{"formula": "ZrFe6P4", "sg": "P-6m2", "case": "neutral Fe-on-P antisite (9-fold site), 33-atom cell", "xc": "HSE06", "mean density of states in a window of roughly ±0.4 eV centred on E_F [states/eV per atom]": 0.232}
{"formula": "Fe3Pt2Ni5", "sg": "P4/mmm", "xc": "r2SCAN", "mean density of states in a window of roughly ±0.4 eV centred on E_F [states/eV per atom]": 0.907, "spin polarization near the Fermi level [%]": -57.84, "largest single-site spin moment (m_max) [Bohr magnetons]": 3.003}
{"formula": "Cs2PuO2Cl4", "sg": "C2/m", "case": "N-for-O substitution (N(O)), 25% N doping", "xc": "PBEsol", "total magnetization of the cell [Bohr magnetons]": 3, "largest single-site spin moment (m_max) [Bohr magnetons]": 1.638}
{"formula": "YNiGe2", "sg": "Cmcm", "case": "(100) surface, 10.1 Å film", "xc": "LDA", "mean density of states in a window of roughly ±0.2 eV centred on E_F [states/eV per atom]": 0.595}
{"formula": "SnPo", "sg": "F-43m", "case": "(110) surface, 10.2 Å film", "xc": "PBEsol", "CBM depth below vacuum [eV]": 4.3}
{"formula": "TiNbMoCo", "sg": "F-43m", "xc": "PBEsol", "volume [A^3/atom]": 14}
{"formula": "SiO2", "sg": "Cmc2_1", "case": "H-for-O substitution (H(O)) (site 2 of 5), on 1 of 16 sublattice sites", "xc": "r2SCAN", "substitution energy [eV]": 7.0}
{"formula": "Te2As2Se", "sg": "R-3m", "case": "2D slab, 2L", "xc": "HSE03", "CBM depth below vacuum [eV]": 4.0}
{"formula": "MnFe4", "sg": "I4/mmm", "xc": "PBEsol", "volume [A^3/atom]": 11}
{"formula": "CdAlSbS", "sg": "R3m", "xc": "PET-OMat-S (machine-learned potential)", "shear modulus (VRH average) [GPa]": 22.18, "VRH Young's modulus [GPa]": 57.58, "single-crystal elastic constant C11 [GPa]": 80.86, "single-crystal elastic constant C12 [GPa]": 31.70, "single-crystal elastic constant C13 [GPa]": 27.24, "single-crystal elastic constant C33 [GPa]": 93.58}
{"formula": "Cs2InBiI6", "sg": "R-3", "case": "(10-10) surface, 10.2 Å thick film", "xc": "LDA", "CBM depth below vacuum [eV]": 4.4}
{"formula": "CdPb3SSeTe2", "sg": "Fmmm", "xc": "r2SCAN", "remark": "doubtful: the cell and its end members may not have kept one structure", "ΔH_mix relative to Pb4SSeTe2 (Pmmm) and Cd4SSeTe2 (Pmmm) [meV atom⁻¹]": -17.11}
{"formula": "YSc2Al", "sg": "P4mm", "xc": "LDA", "mean density of states in a window of roughly ±0.2 eV centred on E_F [states/eV per atom]": 1.246, "average Fermi velocity [10⁵ m/s]": 1.969}
{"formula": "MnAl12", "sg": "Im-3", "case": "Ga substituting for Al, 1 in 24", "xc": "LDA", "mean density of states in a window of roughly ±0.4 eV centred on E_F [states/eV per atom]": 0.311}
{"formula": "FeZn", "sg": "P4/mmm", "case": "(110) surface, 10.7 Å film", "xc": "PBEsol", "E_surf [J m⁻²]": 1.9}
{"formula": "AgGaP2Se6", "sg": "P-31c", "expt.": "AgGaP2Se6 (α, orthorhombic, Pbca): band gap 2.6 eV", "xc": "r²SCAN+D3(BJ)", "calculated band gap [eV]": 0.8}
{"formula": "SrCaNH", "sg": "Imma", "xc": "PET-OMAD-S (machine-learned potential)", "aggregate shear-wave velocity V_S [km s⁻¹]": 3.892, "θ_D from elastic constants [K]": 490.7}
{"formula": "HfCoSi", "sg": "Pnma", "case": "(0 1 0) surface, 9.5 Å thick film", "xc": "HSE06", "calculated band gap [eV]": 0.0}
{"formula": "BiSeBr", "sg": "P6_3mc", "case": "2D slab, 2L", "expt.": "bulk BiSeBr (Pnma): optical gap 1.54 eV (light polarised E perpendicular to c)", "xc": "MS2", "calculated band gap [eV]": 1.4}
{"formula": "PdHgRh2O6", "sg": "Cmmm", "case": "N-for-O substitution (N(O)) (2-fold site), on 1 of 18 sublattice sites", "xc": "MACE-MPA-0 (machine-learned potential)", "substitution energy [eV]": 3.2}
{"formula": "HfNbCN", "sg": "P3m1", "case": "(11-20) surface, 7.8 Å thick film", "xc": "HSE06", "calculated band gap [eV]": 0.0}
{"formula": "HfPdCu", "sg": "I4mm", "xc": "r²SCAN+SOC", "mean density of states in a window of roughly ±0.2 eV centred on E_F [states/eV per atom]": 0.357, "average Fermi velocity [10⁵ m/s]": 5.341}
{"formula": "CuCoCl3I", "sg": "P1", "xc": "PBEsol", "mean density of states in a window of roughly ±0.4 eV centred on E_F [states/eV per atom]": 0.725, "spin polarization near the Fermi level [%]": -36.51, "shear modulus (VRH average) [GPa]": 5.29, "VRH Young's modulus [GPa]": 12.71, "largest single-site spin moment (m_max) [Bohr magnetons]": 2.456, "Poisson's ratio (Hill)": 0.200}
{"formula": "Au5AgSb", "sg": "P4/mmm", "xc": "OFR2", "calculated band gap [eV]": 0.0}